According to r2SCAN+D3(BJ)-ATM, a neutral sodium interstitial (Na<sub>i</sub>) in trigonal Cs2 I6 Na1 V1 in P-3m1 (30-atom cell) (remark: doubtful: the cells may be in different spin or electronic states, so their differences needn't come from the stated change) has a density of states within about 0.4 eV of the Fermi level of 0.172 states/eV per atom.

According to vdW-DF2, a neutral manganese antisite on the chromium site (MnCr) (next to 4 Cr and 4 Mn) in cubic Cr2 Mn1 Ti1 in F-43m (32-atom cell) has a density of states within about 0.4 eV of the Fermi level of 0.739 states/eV per atom.

According to vdW-DF2, tetragonal Al4 Co2 Cu1 Ru1 in I4/mmm has a density of states within about 0.4 eV of the Fermi level of 0.439 states/eV per atom.

According to hybrid DFT (HSE06), tetragonal Bi1 Nb2 Pd9 in P4/mmm has a density of states within about 0.4 eV of the Fermi level of 0.443 states/eV per atom.